Relaxed structures from a DFT study of an Al vacancy near the interface of Al2O3 on Al0.25Ga0.75N(0001)

They can include metastable forms and reference structures, such as a clean host or a free molecule. Learned potentials proposed many of the starting structures, and made any amorphous part.

A periodic cell (Al70Ga56H4N75O79, charge +4, net moment 1 μB), relaxed in r2SCAN:
284
Lattice="11.4785 0 0 -0.4415 11.47 0 -0.3357 -0.4538 23.5157" pbc="T T T"
N 3.502 0.886 0.044
N 5.583 3.17 0.041
N 2.535 3.994 0.138
N 10.959 4.789 0.142
N 7.856 5.487 0.083
N 0.814 10.088 0.092
N 0.366 1.682 0.223
N 8.736 2.392 0.158
N 4.72 6.285 0.24
N 6.929 8.583 0.211
N 6.544 0.159 0.345
N 1.741 7.078 0.303
N 10.05 7.84 0.333
N 3.952 9.319 0.301
N 9.129 10.927 0.325
Al 5.184 1.454 0.745
Ga 2.188 2.179 0.742
Ga 7.362 3.716 0.691
Ga 10.482 3.004 0.765
Ga 4.326 4.46 0.775
Ga 1.227 5.255 0.82
Ga 9.578 6.001 0.822
Ga 6.553 6.755 0.798
Ga 2.572 10.621 0.786
Ga 10.963 11.339 0.814
Al 8.296 0.716 0.885
Al 3.489 7.564 0.876
Ga 0.358 8.348 0.865
Ga 8.681 9.095 0.899
Al 5.677 9.83 0.881
N 5.169 1.4 2.705
N 2.153 2.176 2.739
N 10.511 2.98 2.726
N 7.399 3.732 2.699
N 4.314 4.495 2.741
N 8.248 0.69 2.771
N 1.236 5.314 2.78
N 9.612 6.024 2.785
N 6.526 6.803 2.758
N 3.394 7.562 2.767
N 0.39 8.315 2.814
N 8.73 9.102 2.826
N 5.664 9.895 2.774
N 2.551 10.677 2.764
N 10.946 11.38 2.767
Al 6.514 0.189 3.331
Ga 0.352 1.706 3.348
Ga 5.642 3.21 3.312
Ga 2.546 3.995 3.338
Ga 3.874 9.366 3.348
Al 3.442 0.94 3.351
Ga 8.732 2.482 3.356
Ga 10.946 4.758 3.384
Ga 7.834 5.509 3.362
Ga 4.758 6.288 3.351
Al 1.673 7.055 3.385
Ga 10.066 7.817 3.388
Ga 6.963 8.582 3.405
Ga 0.796 10.12 3.396
Ga 9.163 10.899 3.395
N 6.535 0.194 5.245
N 3.399 0.909 5.338
N 0.291 1.739 5.332
N 8.774 2.494 5.335
N 5.644 3.245 5.287
N 2.536 4.014 5.313
N 7.807 5.565 5.331
N 4.796 6.326 5.323
N 1.647 7.061 5.298
N 3.841 9.395 5.325
N 10.92 4.726 5.363
N 10.029 7.86 5.358
N 6.996 8.577 5.371
N 0.803 10.142 5.366
N 9.17 10.859 5.37
Ga 5.224 1.462 5.842
Ga 8.294 0.701 5.927
Ga 2.054 2.25 5.878
Al 10.487 2.986 5.948
Ga 7.415 3.762 5.911
Ga 4.317 4.53 5.884
Ga 9.598 6.05 5.916
Al 6.527 6.827 5.911
Ga 3.425 7.576 5.891
Ga 0.328 8.347 5.946
Al 8.734 9.107 5.94
Ga 5.649 9.881 5.882
Al 2.527 10.601 5.889
Ga 11.375 -0.062 5.963
Ga 1.205 5.286 5.951
N 5.183 1.48 7.85
N 4.259 4.519 7.844
N 6.518 6.847 7.819
N 5.597 9.914 7.843
N 8.281 0.735 7.917
N 2.041 2.268 7.946
N 10.488 2.939 7.88
N 7.424 3.734 7.884
N 9.606 6.05 7.875
N 3.42 7.63 7.855
N 0.331 8.365 7.937
N 8.756 9.138 7.858
N 2.529 10.602 7.878
N -0.071 -0.008 7.965
Ga 3.393 0.964 8.038
N 1.237 5.268 7.958
Ga 5.62 3.282 8.427
Ga 4.746 6.322 8.414
Ga 6.965 8.656 8.439
Al 3.882 9.373 8.378
Ga 6.502 0.209 8.484
Al 0.307 1.734 8.54
Al 8.732 2.49 8.457
Al 2.564 4.022 8.47
Ga 10.886 4.76 8.496
Ga 7.829 5.561 8.453
Ga 1.671 7.103 8.497
Ga 10.036 7.818 8.524
Ga 9.182 10.916 8.524
Ga 0.739 10.133 8.558
N 4.114 9.232 10.245
N 8.737 2.52 10.355
N 5.582 3.331 10.376
N 2.625 4.059 10.398
N 7.792 5.596 10.417
N 4.744 6.29 10.352
N 6.964 8.754 10.393
N 6.448 0.238 10.477
N 0.275 1.749 10.522
N 10.848 4.749 10.485
N 1.663 7.149 10.501
N 10.029 7.779 10.489
N 9.195 10.937 10.515
O 0.495 10.075 10.607
N 3.172 0.698 10.695
Ga 7.398 3.813 10.926
Ga 1.178 5.331 10.875
Ga 6.478 6.917 10.932
Al 4.359 4.597 11.033
Ga 3.477 7.595 11.012
Ga 8.294 0.74 11.061
Al 10.384 3.016 11.066
Ga 8.759 9.137 11.051
Al 5.658 9.946 11.061
N 2.728 11.133 11.082
Ga 5.53 1.677 11.238
Ga 1.828 2.576 11.215
Ga 9.502 6.041 11.199
Ga 0.26 8.264 11.216
Ga 11.301 0 11.332
H 8.225 0.733 12.594
O 7.191 3.293 12.72
O 1.121 5.078 12.694
O 6.544 7.394 12.695
O 4.67 1.978 12.828
O 4.645 4.753 12.807
O 3.838 7.546 12.812
O 5.299 9.998 12.787
O 10.327 2.999 12.88
O 9.096 8.954 12.889
O 1.794 2.506 13.03
O 8.945 6.108 13.032
O 0.212 7.955 13.138
O -0.064 -0.009 13.406
O 3.063 -0.082 13.52
Al 8.091 7.628 13.545
Al 8.63 2.839 13.745
Al 5.528 3.359 13.711
Al 0.416 3.706 13.71
Al 3.941 6.077 13.81
Al 0.813 6.408 13.836
Al 5.308 8.292 13.752
Al 4.21 10.757 13.967
Al 3.159 1.897 14.081
Al 10.448 8.957 14.225
Al 1.509 -0.264 14.352
O 8.558 1.232 14.596
O -0.413 5.323 14.553
O 2.384 6.191 14.657
Al 9.281 5.664 14.843
O 6.959 8.495 14.761
Al 10.107 0.378 14.861
O 4.061 3.33 14.892
O 5.087 6.759 14.918
O 5.187 0.594 15.043
O 8.974 3.914 15.032
O 4.304 9.326 14.951
O 6.646 2.884 15.079
O 9.612 7.548 15.052
O 0.582 9.717 15.177
O 9.388 10.155 15.171
O 2.035 1.099 15.386
O 0.916 3.461 15.376
Al 6.932 1.098 15.48
O 7.5 5.801 15.557
Al 7.921 9.498 15.892
Al 6.486 7.174 16.053
O 10.771 1.285 16.221
Al 7.484 4.076 16.223
Al -0.092 4.762 16.335
O 6.989 10.905 16.277
Al 2.353 6.384 16.434
Al 0.943 2.034 16.56
Al 4.296 3.836 16.611
O 2.504 8.146 16.688
Al 4.046 9.037 16.653
Al 4.659 0.816 16.775
O 9.74 5.623 16.819
O 0.695 6.247 16.77
Al 0.954 9.089 16.835
Al 9.624 7.41 17.033
O 7.956 8.12 17.002
O 6.284 1.394 17.188
O 5.911 4.359 17.236
O 3.803 2.263 17.285
O 3.232 5.113 17.267
O 5.298 7.901 17.25
O 10.77 8.761 17.321
O 4.01 10.657 17.417
O -0.093 3.373 17.502
O 8.581 3.539 17.602
Al 9.841 2.257 17.654
Al 7.271 0.174 17.903
O 8.813 0.852 18.172
O 1.544 1.396 18.199
O 1.575 9.796 18.375
Al 9.11 5.074 18.565
O 9.735 7.063 18.876
Al 3.283 2.244 19.025
Al 5.075 7.546 18.986
Al 10.302 9.193 19.019
Al 5.894 4.51 19.074
O 5.989 10.703 19.133
Al 1.559 -0.104 19.168
O 8.701 9.969 19.216
O -0.594 10.896 19.195
O 10.54 2.032 19.345
Al 0.302 3.3 19.341
O 2.12 3.635 19.261
Al 2.923 5.24 19.288
O 4.65 5.88 19.296
O 1.692 6.566 19.317
O 3.759 8.716 19.276
Al 4.167 10.538 19.353
Al 9.891 0.373 19.514
O 3.473 0.478 19.526
O 10.7 4.797 19.453
O 7.556 5.033 19.544
O 4.821 3.167 19.593
Al 1.955 8.358 19.56
Al -0.179 6.537 19.703
O 6.507 7.968 19.829
Al 7.149 9.544 19.763
O 0.135 8.396 19.972
O 1.611 -0.373 21.051
O 9.266 0.519 21.215
O 6.733 1.977 21.213
O 0.524 3.447 21.233
O 3.033 5.052 21.211
O 4.027 10.494 21.26
O 3.371 2.191 21.387
O 5.808 4.681 21.436
O 2.062 8.566 21.374
Al 5.255 2.846 21.453
O 8.952 3.749 21.476
Al 7.607 5.027 21.522
O 10.817 6.243 21.457
O 7.257 9.639 21.523
Al 3.201 0.353 21.592
O 8.029 6.815 21.607
O 4.827 7.536 21.616
O 10.039 9.184 21.626
Al 0.484 9.496 21.665
Al 8.345 2.028 21.779
Al 2.221 3.553 21.768
Al 10.604 4.43 21.75
Al 6.634 7.962 21.789
Al 4.472 5.796 21.894
Al 9.64 7.436 22.018
Al 3.678 8.886 21.96
Al 8.763 10.395 22.017
H 0.036 1.218 22.716
H 6.23 -0.318 22.834
H 1.38 6.646 22.797

A periodic cell (Al70Ga56H4N75O79, charge +3), relaxed in r2SCAN:
284
Lattice="11.4785 0 0 -0.4415 11.47 0 -0.3357 -0.4538 23.5157" pbc="T T T"
N 3.499 0.883 0.048
N 5.589 3.174 0.034
N 2.53 3.999 0.132
N 10.961 4.795 0.144
N 7.857 5.487 0.075
N 0.819 10.098 0.085
N 0.36 1.688 0.204
N 8.731 2.392 0.15
N 4.723 6.29 0.219
N 6.932 8.593 0.223
N 6.541 0.155 0.35
N 1.749 7.085 0.309
N 10.055 7.845 0.322
N 3.962 9.328 0.312
N 9.13 10.934 0.315
Al 5.182 1.458 0.741
Ga 2.18 2.183 0.732
Ga 7.359 3.715 0.691
Ga 10.478 3.005 0.761
Ga 4.325 4.461 0.763
Ga 1.23 5.257 0.821
Ga 9.579 6.008 0.819
Ga 6.552 6.757 0.79
Ga 2.574 10.621 0.794
Ga 10.962 11.346 0.808
Al 8.293 0.717 0.881
Al 3.498 7.573 0.878
Ga 0.359 8.357 0.857
Ga 8.688 9.102 0.893
Al 5.676 9.832 0.906
N 5.161 1.403 2.684
N 2.136 2.179 2.711
N 10.501 2.978 2.717
N 7.388 3.73 2.693
N 4.303 4.492 2.729
N 6.518 6.799 2.749
N 8.234 0.689 2.763
N 1.227 5.312 2.773
N 9.601 6.026 2.777
N 3.391 7.574 2.789
N 0.378 8.317 2.804
N 8.722 9.104 2.82
N 5.643 9.894 2.811
N 2.545 10.669 2.781
N 10.933 11.384 2.758
Al 6.498 0.207 3.338
Al 3.429 0.955 3.337
Ga 5.628 3.203 3.318
Ga 2.533 3.985 3.343
Ga 4.754 6.274 3.345
Ga 0.348 1.709 3.357
Ga 8.722 2.481 3.354
Ga 10.934 4.755 3.379
Ga 7.825 5.503 3.361
Al 1.652 7.052 3.374
Ga 10.056 7.817 3.389
Ga 6.962 8.573 3.4
Ga 3.856 9.375 3.392
Ga 0.774 10.123 3.395
Ga 9.15 10.903 3.397
N 6.509 0.215 5.241
N 3.374 0.937 5.256
N 0.279 1.738 5.326
N 8.755 2.493 5.322
N 5.623 3.225 5.281
N 2.515 4.004 5.305
N 10.894 4.722 5.349
N 7.786 5.557 5.323
N 4.785 6.311 5.312
N 1.609 7.05 5.279
N 10.012 7.854 5.355
N 6.989 8.563 5.365
N 0.763 10.145 5.352
N 9.135 10.855 5.364
N 3.808 9.412 5.506
Ga 8.268 0.712 5.938
Ga 5.15 1.45 5.897
Ga 2.06 2.227 5.944
Al 10.469 2.979 5.945
Ga 7.388 3.747 5.915
Ga 4.298 4.501 5.887
Ga 1.178 5.264 5.947
Ga 9.575 6.04 5.921
Al 6.513 6.814 5.916
Ga 3.378 7.496 5.855
Al 8.724 9.103 5.948
Ga 5.71 9.912 5.864
Al 2.441 10.721 5.896
Ga 11.337 -0.054 5.966
Ga 0.309 8.349 5.952
N 5.125 1.452 7.842
N 4.239 4.513 7.835
N 6.493 6.835 7.818
Al 3.82 9.39 7.75
N 2.471 10.645 7.843
N -0.116 -0.022 7.949
N 8.243 0.728 7.915
N 2.012 2.258 7.919
N 10.45 2.935 7.863
N 7.397 3.72 7.874
N 1.205 5.267 7.937
N 9.571 6.037 7.873
N 3.38 7.609 7.851
N 0.304 8.352 7.932
N 8.719 9.125 7.863
N 5.582 9.903 7.86
Ga 5.593 3.239 8.433
Ga 4.718 6.313 8.395
Ga 6.454 0.224 8.509
Ga 3.363 0.962 8.538
Al 0.285 1.728 8.519
Al 8.704 2.481 8.468
Al 2.53 4.001 8.459
Ga 10.858 4.745 8.493
Ga 7.798 5.532 8.47
Ga 1.633 7.086 8.504
Ga 10.007 7.803 8.522
Ga 6.932 8.634 8.453
Ga 9.142 10.914 8.534
Ga 0.717 10.133 8.552
N 4.716 6.299 10.321
N 3.362 1.03 10.443
N 8.724 2.515 10.364
N 5.576 3.276 10.368
N 2.592 4.052 10.363
N 7.747 5.552 10.426
N 6.923 8.717 10.407
N 6.414 0.247 10.49
N 0.24 1.731 10.469
N 10.813 4.729 10.479
N 1.612 7.104 10.509
N 9.984 7.737 10.482
O 0.373 10.016 10.542
N 9.125 10.929 10.518
N 3.821 9.631 10.677
Ga 1.154 5.212 10.873
N 2.887 10.212 10.904
Ga 2.045 2.264 10.996
Al 10.404 2.977 11.046
Ga 7.336 3.744 10.955
Al 4.345 4.533 10.959
Ga 6.45 6.867 10.959
Ga 8.754 9.12 11.044
Ga 8.223 0.774 11.071
Ga 5.05 1.554 11.064
Al 5.844 10.014 11.146
Ga 11.278 0.002 11.242
Ga 9.462 5.996 11.195
Ga 3.358 7.24 11.19
Ga 0.206 8.231 11.211
H 8.194 0.708 12.606
O 4.73 4.774 12.662
O 1.14 5.072 12.706
O 6.516 7.344 12.713
O 7.258 3.377 12.785
O 5.316 9.9 12.801
O 4.651 2.044 12.95
O 1.793 2.453 12.884
O 10.366 2.986 12.872
O 3.789 7.393 12.912
O 9.07 8.922 12.887
O 8.95 6.103 13.04
O 0.206 7.939 13.131
O 3.078 -0.216 13.414
O -0.063 -0.06 13.385
Al 8.062 7.6 13.548
Al 0.516 3.619 13.617
Al 8.698 2.861 13.738
Al 5.586 3.448 13.692
Al 3.09 1.631 13.759
Al 0.842 6.393 13.844
Al 5.253 8.167 13.79
Al 3.997 5.759 14.027
Al 4.241 10.695 13.967
Al 10.434 8.926 14.212
Al 1.067 11.11 14.286
O 8.594 1.25 14.593
O -0.402 5.374 14.6
O 2.364 6.172 14.735
Al 10.132 0.357 14.816
Al 9.294 5.672 14.842
O 6.958 8.472 14.77
O 4.31 4.105 14.908
O 5.219 0.547 15.015
O 5.098 6.756 14.977
O 4.276 9.282 14.959
O 6.622 2.874 15.127
O 9.01 3.913 15.058
O 9.608 7.547 15.078
O 2.079 1.063 15.239
O 0.602 9.674 15.17
O 9.396 10.143 15.153
O 0.941 3.443 15.313
Al 6.957 1.103 15.456
O 7.519 5.798 15.545
Al 7.932 9.484 15.875
Al 6.504 7.165 16.078
O 10.825 1.25 16.178
Al 7.509 4.069 16.226
Al -0.085 4.744 16.311
O 7.015 10.904 16.256
Al 0.994 2.015 16.46
Al 2.327 6.381 16.496
Al 4.679 0.838 16.719
Al 4.418 4.016 16.651
O 2.496 8.14 16.729
Al 4.043 9.03 16.67
Al 0.967 9.111 16.846
O 9.717 5.631 16.884
O 0.695 6.171 16.909
O 7.964 8.13 17.023
O 3.86 2.362 17.124
Al 9.634 7.421 17.062
O 6.297 1.379 17.181
O 6.013 4.444 17.335
O 5.312 7.916 17.275
O 10.791 8.78 17.313
O 3.279 5.189 17.376
O 4.014 10.68 17.395
O -0.065 3.346 17.461
Al 9.899 2.21 17.607
O 8.613 3.478 17.597
Al 7.298 0.168 17.879
O 8.851 0.832 18.149
O 1.645 1.357 18.061
O 1.612 9.812 18.377
Al 9.112 4.977 18.546
Al 3.285 2.262 18.87
O 9.789 7.201 18.924
Al 5.093 7.567 19.004
Al 10.312 9.159 19.033
Al 1.581 -0.089 19.134
O 6.008 10.71 19.117
O 2.12 3.618 19.233
Al 5.92 4.537 19.163
O -0.566 10.89 19.171
O 10.606 2.009 19.31
Al 0.303 3.335 19.316
Al 2.942 5.24 19.296
O 3.786 8.748 19.282
O 8.725 9.987 19.252
Al 4.182 10.576 19.332
O 10.704 4.82 19.424
O 4.675 5.914 19.385
O 1.721 6.582 19.37
Al 9.918 0.359 19.502
O 3.502 0.534 19.498
O 4.792 3.182 19.557
O 7.611 5.026 19.576
Al 1.989 8.378 19.576
Al -0.153 6.56 19.693
O 6.533 7.978 19.84
Al 7.164 9.557 19.765
O 0.187 8.437 20.004
O 1.634 -0.346 21.029
O 9.283 0.536 21.205
O 6.736 1.996 21.191
O 0.535 3.471 21.215
O 3.043 5.036 21.21
O 4.043 10.53 21.25
O 3.404 2.199 21.445
Al 5.238 2.833 21.442
O 5.826 4.673 21.398
O 10.829 6.245 21.448
O 2.1 8.595 21.392
O 8.976 3.744 21.48
Al 7.633 5.029 21.534
O 7.255 9.659 21.529
Al 3.213 0.377 21.591
O 8.035 6.824 21.62
O 4.845 7.561 21.628
O 10.047 9.194 21.623
Al 0.507 9.513 21.647
Al 8.346 2.031 21.773
Al 2.231 3.545 21.765
Al 10.62 4.438 21.761
Al 6.647 7.978 21.797
Al 4.485 5.809 21.857
Al 9.653 7.445 22.003
Al 3.708 8.921 21.968
Al 8.772 10.407 22.005
H 0.023 1.22 22.698
H 6.228 -0.341 22.839
H 1.398 6.652 22.803

A periodic cell (Al70Ga56H4N75O79, charge +2, net moment 1 μB), relaxed in r2SCAN:
284
Lattice="11.4785 0 0 -0.4415 11.47 0 -0.3357 -0.4538 23.5157" pbc="T T T"
N 3.506 0.888 0.036
N 5.594 3.178 0.029
N 8.738 2.394 0.149
N 2.535 4.002 0.131
N 10.967 4.797 0.143
N 7.863 5.489 0.071
N 0.821 10.098 0.073
N 0.367 1.689 0.205
N 4.731 6.29 0.205
N 6.941 8.593 0.21
N 6.549 0.163 0.334
N 1.752 7.086 0.294
N 10.062 7.846 0.317
N 3.97 9.331 0.295
N 9.135 10.934 0.311
Al 5.188 1.46 0.739
Ga 2.189 2.184 0.736
Ga 7.364 3.718 0.693
Ga 10.485 3.007 0.764
Ga 4.331 4.467 0.766
Ga 1.237 5.263 0.825
Ga 9.584 6.011 0.82
Ga 6.555 6.761 0.79
Ga 2.579 10.625 0.781
Ga 10.97 11.346 0.81
Al 8.298 0.718 0.881
Al 3.503 7.573 0.863
Ga 0.368 8.36 0.859
Ga 8.693 9.102 0.895
Al 5.686 9.838 0.89
N 5.168 1.407 2.68
N 2.146 2.182 2.711
N 10.509 2.982 2.717
N 7.394 3.736 2.691
N 4.311 4.501 2.728
N 6.521 6.807 2.746
N 2.548 10.679 2.745
N 8.242 0.693 2.761
N 1.235 5.32 2.775
N 9.606 6.032 2.776
N 3.395 7.572 2.757
N 0.389 8.322 2.804
N 8.729 9.106 2.818
N 5.66 9.902 2.777
N 10.944 11.385 2.757
Al 6.503 0.203 3.34
Al 3.437 0.949 3.341
Ga 5.632 3.207 3.321
Ga 2.542 3.99 3.346
Ga 0.357 1.711 3.36
Ga 8.728 2.485 3.356
Ga 10.942 4.762 3.382
Ga 7.827 5.512 3.363
Ga 4.751 6.291 3.355
Al 1.672 7.062 3.383
Ga 10.067 7.824 3.393
Ga 6.96 8.586 3.405
Ga 3.864 9.38 3.365
Ga 0.797 10.13 3.403
Ga 9.16 10.906 3.399
N 6.513 0.21 5.24
N 3.384 0.922 5.26
N 0.288 1.742 5.324
N 8.761 2.498 5.319
N 5.625 3.235 5.28
N 2.523 4.005 5.303
N 10.904 4.731 5.348
N 7.79 5.566 5.323
N 4.779 6.335 5.321
N 1.637 7.066 5.29
N 3.821 9.418 5.347
N 10.022 7.864 5.356
N 6.986 8.577 5.366
N 0.797 10.151 5.361
N 9.153 10.861 5.362
Ga 8.27 0.708 5.932
Ga 5.156 1.451 5.897
Ga 2.076 2.219 5.943
Al 10.478 2.984 5.941
Ga 7.392 3.754 5.914
Ga 4.301 4.523 5.887
Ga 1.196 5.279 5.943
Ga 9.582 6.05 5.921
Al 6.513 6.828 5.916
Ga 3.405 7.588 5.892
Al 8.723 9.112 5.944
Ga 5.649 9.9 5.88
Al 2.508 10.677 5.925
Ga 11.362 -0.055 5.968
Ga 0.325 8.359 5.958
N 5.132 1.461 7.84
N 4.242 4.525 7.834
N 6.495 6.843 7.82
N 5.591 9.913 7.843
N 8.26 0.737 7.907
N 2.016 2.268 7.911
N 10.455 2.943 7.857
N 7.402 3.729 7.871
N 1.209 5.274 7.929
N 9.575 6.049 7.873
N 3.394 7.652 7.875
N 0.315 8.366 7.942
N 8.732 9.134 7.857
N 2.503 10.643 7.857
N -0.097 -0.018 7.952
Al 3.847 9.423 8.228
Ga 5.594 3.245 8.433
Ga 4.715 6.324 8.401
Ga 6.945 8.648 8.444
Ga 6.47 0.236 8.5
Al 0.294 1.738 8.514
Al 8.708 2.49 8.463
Al 2.532 4.008 8.456
Ga 10.862 4.752 8.486
Ga 7.8 5.542 8.468
Ga 1.64 7.088 8.505
Ga 10.018 7.816 8.523
Ga 9.157 10.922 8.529
Ga 3.365 0.974 8.566
Ga 0.75 10.148 8.569
N 4.013 9.559 10.238
N 4.701 6.306 10.331
N 8.72 2.521 10.356
N 5.576 3.28 10.367
N 2.586 4.071 10.359
N 7.745 5.561 10.425
N 6.936 8.725 10.401
N 6.427 0.26 10.484
N 3.34 1.029 10.452
N 0.239 1.747 10.462
N 10.795 4.729 10.473
N 1.579 7.062 10.509
N 9.995 7.756 10.485
N 9.142 10.936 10.513
O 0.434 10.042 10.569
Ga 1.133 5.197 10.87
Ga 6.441 6.881 10.944
Ga 5.023 1.543 11.042
Ga 2.059 2.271 10.975
Al 10.396 2.977 11.038
Ga 7.332 3.748 10.95
Al 4.343 4.535 10.955
Ga 8.75 9.132 11.04
N 3.08 9.434 10.963
Ga 8.223 0.774 11.063
Al 5.777 10.006 11.094
Ga 11.299 0.013 11.223
Ga 9.46 6.011 11.185
Ga 3.313 7.208 11.22
Ga 0.226 8.249 11.207
H 8.234 0.736 12.6
O 4.723 4.758 12.664
O 1.12 5.063 12.708
O 6.502 7.334 12.707
O 7.258 3.381 12.784
O 5.288 9.872 12.767
O 1.789 2.453 12.875
O 10.363 2.985 12.867
O 3.775 7.334 12.935
O 9.064 8.926 12.887
O 4.649 2.035 12.954
O 8.946 6.114 13.037
O 0.205 7.938 13.134
O 3.057 -0.217 13.405
O -0.069 -0.051 13.398
Al 8.046 7.606 13.53
Al 0.519 3.598 13.602
Al 3.082 1.616 13.732
Al 8.696 2.857 13.73
Al 5.579 3.438 13.683
Al 0.836 6.388 13.842
Al 5.233 8.158 13.772
Al 4.22 10.68 13.921
Al 3.992 5.748 14.03
Al 10.428 8.92 14.207
Al 1.061 11.11 14.283
O 8.594 1.249 14.598
O -0.412 5.398 14.617
O 2.348 6.15 14.748
Al 10.133 0.353 14.809
Al 9.284 5.679 14.833
O 6.952 8.469 14.764
O 4.313 4.104 14.912
O 4.255 9.276 14.937
O 5.221 0.518 14.997
O 9.007 3.916 15.049
O 5.092 6.753 14.982
O 6.616 2.865 15.123
O 9.602 7.551 15.088
O 2.077 1.066 15.236
O 0.602 9.675 15.173
O 9.397 10.14 15.154
O 0.917 3.439 15.306
Al 6.95 1.09 15.44
O 7.514 5.794 15.546
Al 7.933 9.476 15.866
Al 6.499 7.165 16.069
O 10.821 1.242 16.18
Al 7.507 4.062 16.215
O 7.017 10.895 16.249
Al -0.097 4.74 16.308
Al 0.99 2.011 16.451
Al 2.316 6.367 16.504
Al 4.422 4.008 16.65
Al 4.037 9.022 16.647
Al 4.67 0.824 16.694
O 2.488 8.129 16.731
Al 0.966 9.113 16.844
O 9.707 5.63 16.896
O 0.694 6.144 16.946
O 7.957 8.13 17.024
O 3.861 2.353 17.117
Al 9.626 7.421 17.064
O 6.287 1.365 17.167
O 6.016 4.435 17.335
O 5.308 7.919 17.269
O 10.793 8.776 17.314
O 3.284 5.182 17.38
O 4.007 10.67 17.383
O -0.071 3.339 17.459
Al 9.898 2.199 17.6
O 8.611 3.464 17.587
Al 7.294 0.163 17.867
O 1.641 1.354 18.057
O 8.845 0.828 18.15
O 1.614 9.811 18.375
Al 9.109 4.956 18.54
Al 3.286 2.258 18.861
O 9.791 7.214 18.929
Al 5.094 7.567 18.997
Al 10.312 9.153 19.035
Al 1.581 -0.09 19.131
O 6.006 10.705 19.107
O 2.12 3.613 19.227
Al 5.922 4.533 19.162
O 8.726 9.987 19.247
O -0.566 10.886 19.171
O 10.604 2.003 19.308
Al 0.302 3.331 19.31
Al 2.946 5.234 19.293
O 3.787 8.745 19.283
Al 4.179 10.573 19.318
O 10.7 4.816 19.421
O 4.68 5.913 19.382
O 1.728 6.579 19.376
Al 9.915 0.353 19.499
O 3.502 0.533 19.488
O 4.793 3.18 19.552
O 7.615 5.018 19.572
Al 1.992 8.375 19.573
Al -0.151 6.556 19.683
O 6.537 7.975 19.83
Al 7.164 9.555 19.756
O 0.194 8.436 20.002
O 1.637 -0.345 21.023
O 9.284 0.533 21.203
O 6.741 1.998 21.188
O 0.539 3.47 21.211
O 3.05 5.03 21.204
O 4.046 10.533 21.237
O 3.408 2.2 21.439
Al 5.242 2.833 21.443
O 5.832 4.672 21.389
O 10.834 6.243 21.442
O 2.105 8.598 21.386
O 8.982 3.742 21.479
Al 7.639 5.027 21.534
O 7.257 9.658 21.519
Al 3.217 0.378 21.586
O 8.042 6.821 21.611
O 4.851 7.56 21.617
O 10.046 9.193 21.613
Al 0.511 9.512 21.642
Al 8.35 2.03 21.773
Al 2.235 3.543 21.766
Al 10.626 4.438 21.761
Al 4.491 5.809 21.849
Al 6.653 7.975 21.79
Al 9.659 7.444 21.999
Al 3.715 8.923 21.956
Al 8.773 10.404 22.003
H 0.031 1.221 22.698
H 6.236 -0.322 22.823
H 1.389 6.651 22.788
